tetragonal F₅K₂Ni (P4/mmm), element: Ni by PBEsol+U+V (U and V by linear response) => maximum local magnetic moment (PBEsol+U+V) 0.87 μ_B